At the r2SCAN meta-GGA level, an In atom (bonded to 5 O; to 6 O without the defect; 2.47 Å from the defect) at an O vacancy holding one H (charge -1; as H on metal; the missing O was bonded to 1 In, 2 Ga and 1 Zn; nearest metals Zn at 1.9 Å, Ga at 1.9 Å, In at 2.5 Å, Ga at 2.9 Å and Ga at 3.1 Å) in non-crystalline InGaZnO4 (remark: not checked against measurements; a learned potential made the glass; it may ionize in a larger cell; metals trap two of the electrons, and in HSE06 such forms are almost never as stable as charge +1; includes a lasting rearrangement of the glass; without the cell's charged background, about 0.2 eV higher per unit of positive charge; with the core hole its sign may differ) shows an In 1s BE shift (initial state only) vs. mean In BE of the defect-free film of -0.20 eV and an initial-state contribution to the In 1s binding energy shift, referenced to the same atom with no defect present of 0.05 eV.

At the r2SCAN meta-GGA level, an In atom (bonded to 5 O; 2.80 Å from the defect) at two interstitial H from a split H2 (charge 0; as one H on metal and a hydroxyl; the metals nearest to either H are Zn at 1.7 Å, In at 2.1 Å, In at 2.6 Å, In at 2.8 Å and In at 2.9 Å) in amorphous In-Zn-O with In:Zn = 2:1 (remark: not checked against measurements; a learned potential made the glass; with the core hole its sign may differ) shows an In 1s BE shift (initial state only) vs. mean In BE of the defect-free film of 0.24 eV and an initial-state contribution to the In 1s binding energy shift, referenced to the same atom with no defect present of 0.25 eV.